| Crystal | Space group | System | Functional | Remark | net magnetic moment of the simulation cell (spin only) [μ_B] | Maximum atom-resolved spin moment [μ_B] |
|---|---|---|---|---|---|---|
| MgZn2S2Se | Cm | neutral Mg vacancy, 36-atom cell | DFT (LDA) | doubtful: the moment doesn't fit the electron count, so bands are partly filled on this k-mesh | 1.465 | 0.362 |
| MgPbSnSe3 | P3m1 | neutral antisite Pb on the Se sublattice (next to 3 Mg and 3 Sn), 54-atom cell | r2SCAN+rVV10 | doubtful: the moment doesn't fit the electron count, so bands are partly filled on this k-mesh | 0.999 | 0.163 |
| K3CoN6O12 | Fm-3 | neutral H interstitial, 44-atom cell | DFT (LDA) | - | 1 | 0.432 |
| fluorite plutonium dioxide | - | neutral O vacancy defect, 24-atom cell | DFT-r2SCAN | - | 34 | 4.385 |